Calculated properties

SiO2(101) (α-cristobalite, 4.9 single silanols/nm²), band of the Si-Si stretch of Si bonded to three Cl and Si (mixed with the symmetric Si-Cl stretch of Cl bonded to Si; one mode per cell) at the reacting site after the step O-SiMe3* + Si2Cl6 → O-Si(SiCl3)Cl2* + SiMe3Cl (earlier: SiMe3(NMe2) binds at O-H and loses NMe2 as HNMe2; SiCl3 = trichlorosilyl), supercell cross-section 1.6 nm² by r²SCAN+rVV10 (remark: the product may have lower forms) => mean length of the stretching bonds 2.322 Å, Cartesian force constant between the bond's two atoms (along the bond) 12.7 eV/Å², share of the named motion in the band 41 %